First-principles data

According to HSE06 on r²SCAN geometries, a Ga atom (bonded to 5 O; 3.51 Å from the defect) at an O vacancy (charge 0; the missing O was bonded to 1 In, 1 Ga and 2 Zn; nearest metals Zn at 2.1 Å, Ga at 2.2 Å, In at 2.3 Å, Zn at 2.4 Å and Zn at 3.0 Å) in low-density a-InGaZnO4 (ρ = 4.75 g/cm³) (remark: such values missed their lab check; a learned potential made the glass) has a quadrupole coupling C_Q of ⁷¹Ga of 17.2 MHz.